Simulation summary

formula	case	functional	shortest H···I hydrogen-bond distance (surface O-H donor) [angstrom]	largest Δd(I-C) on adsorption [angstrom]	largest Δd(C-H) on adsorption [angstrom]	largest-magnitude change in C-C bond length on adsorption (signed) [angstrom]
EtI adsorbed on α-cristobalite SiO2(101) with 4.9 single silanols per nm²	coverage 0.61 per nm², intact	r²SCAN+rVV10	2.59	0.015	0.004	-0.002